1. alpha-quartz GeO2, complex formed by Al replacing Ge and Y replacing Ge, charge -1, spin 1/2, about C1 symmetry, nucleus: Ge with 4 O at 1.71 to 1.75 Å, 3.58 Å from the atom with the most spin: HSE06 ⁷³Ge quadrupolar coupling constant 22.7 MHz, electric field gradient asymmetry parameter 0.15, site spin magnetisation (Voronoi-cell integration) -0.001 electrons, PAW-sphere s spin population of the atom -0.001 electrons, Np↑ − Np↓ in the atom's PAW sphere -0.001 electrons, d-projected spin magnetization within the atom's PAW sphere 0.001 electrons